Simulation summary

| compound | theory | interface energy [J/m²] |
|---|---|---|
| V<sub>3</sub>Sb in contact with Ga<sub>2</sub>AsSb (001) | r²SCAN | 0.84 |
| Pb in contact with Ge (100) | r²SCAN | 0.71 |
| HfRh in contact with diamond (100) | r²SCAN | 3.11 |
| Sc<sub>3</sub>Si<sub>5</sub> in contact with Si (111), with interfacial P | r²SCAN | 0.41 |